DFT results

Formula  Symmetry  System  Method  Remark  Result
Zr$_2$CuTe$_4$  Fd-3m  -  HSE06  -  density of states within about 0.4 eV of the Fermi level 0.398 states/eV per atom
ZrTi$_3$Fe$_2$As$_3$  Amm2  -  HSE06  doubtful  volume 16 Å³ per atom
Y$_3$C$_2$(11-20) surface  P-3m1  3.6 Å thick film  PET-MAD-S 1.6 (machine-learned potential)  -  surface energy 1.3 J/m²
Ga$_3$AlP$_2$Sb$_2$(11-20) surface  P3m1  10.2 Å thick film  PBEsol  -  ionization potential 4.8 eV
CaNiO$_3$(100) surface  I4/mcm  7.6 Å thick film  HSE06  -  density of states within about 0.2 eV of the Fermi level 0.101 states/eV per atom; spin polarisation near the Fermi level 93.57 %; largest spin moment on one atom 0.999 μB
trigonal BaPdSbO₆  P312  neutral missing oxygen atom (VO), pure-element reservoirs, 27-atom supercell  BLYP  doubtful: it includes the strain energy of another functional's geometry  defect formation energy 0.6 eV
Au$_8$Ag$_3$Al$_2$(010) surface  Cmmm  22.4 Å thick film  r2SCAN  -  mean distance to the nearest neighbour 2.631 Å; distance between the film's outermost nuclei 22.01 Å; shortest distance between two atoms 2.502 Å
2H-tungsten ditelluride  -  2D form, thickness 1 layer  r²SCAN+rVV10  -  mean distance to the nearest neighbour 2.725 Å; height between the outermost atoms 3.600 Å; lattice constant a 3.544 Å
niobium(111) surface  Fd-3m  6.6 Å thick film  r²SCAN+SOC  -  density of states within about 0.2 eV of the Fermi level 0.833 states/eV per atom
MgYbGa$_4$(11-20) surface  P-6m2  10.9 Å thick film  PBEsol  -  work function 4.1 eV
Sr$_2$Hf$_3$S$_8$  C2/m  -  r2SCAN  -  calculated widest gap near the Fermi level 2.056 eV; calculated gap between filled and empty levels 2.056 eV
Ta4Ru  I4/m  -  r²SCAN+D3(BJ)-ATM  -  energy of formation -0.2 eV per atom
Ca$_2$Pt$_3$Zn  R-3m  neutral O in an interstitial position (O$_{\mathrm{i}}$), 24-atom host supercell, chemical potentials taken from the elemental phases  HSE06  doubtful: it includes the strain energy of another functional's geometry  defect formation energy -1.0 eV
BaCuPS4  I-4  (100) surface, 16.9 Å film  r²SCAN+SOC  doubtful: it includes the strain energy of another functional's geometry  surface energy 0.2 J/m²
Ca$_8$Zn$_6$CdIn  Cmmm  -  WC  -  density of states within about 0.4 eV of the Fermi level 0.630 states/eV per atom
Ac$_2$FeN$_3$  Immm  P dopant on a N site (P$_{\mathrm{N}}$) (next to 2 Fe), 1 out of 18  MS-B86bl  doubtful: the moment doesn't fit the electron count, so bands are partly filled on this k-mesh  net spin moment of the cell 1.072 μB; largest spin moment on one atom 2.964 μB
Ta2VC2  R-3m  -  PBEsol  -  volume 12 Å³ per atom
Ti$_2$Zr$_2$MoC$_5$  R3m  neutral Zr-on-Ti antisite (Zr$_{\mathrm{Ti}}$) (site 2 of 2), 40-atom host supercell, chemical potentials taken from the elemental phases  BEEF-vdW  doubtful: it includes the strain energy of another functional's geometry  defect formation energy 0.1 eV
copper chromium disulfide  R3m  neutral Cr self-interstitial (Cr$_{\mathrm{i}}$), 28-atom supercell  r2SCAN  -  net spin moment of the cell 25 μB; largest spin moment on one atom 3.495 μB
La$_2$IrPd(110) surface  P4/mmm  5.0 Å thick film  PBEsol  -  work function 2.6 eV
BaPdSi  P213  Ga substituting for Si, 1 in 8  PBEsol  -  density of states within about 0.4 eV of the Fermi level 0.422 states/eV per atom
Ni$_3$GeSi$_2$  P2$_1$/m  neutral Ge vacancy (V$_{\mathrm{Ge}}$), 24-atom host supercell, chemical potentials taken from the elemental phases  r2SCAN  -  defect formation energy 0.9 eV
ScHf$_4$Zn$_5$(110) surface  P4/mmm  9.2 Å thick film  r2SCAN  -  surface energy 1.8 J/m²
Ba$_2$RuFeO$_6$  Fm-3m  -  HSE06  not the ground state  density of states within about 0.4 eV of the Fermi level 0.003 states/eV per atom; largest spin moment on one atom 4.130 μB